Computed values

Crystal  Space group  System  Theory  Lowest optical phonon at the zone centre (negative if imaginary) [cm⁻¹]
In$_2$AlMg  I-4m2  -3% biaxial strain in the (001) plane  DFT (PBEsol)  76.05
Zn$_4$Sr$_3$  Immm  -  DFT (PBEsol)  58.26
La$_4$N$_2$Te$_3$  C2/c  on the lattice of La4N2Se3  DFT (r2SCAN)  65.13
Co$_3$GeAl$_2$  P4/mmm  -  PET-OMat-S (machine-learned potential)  118.7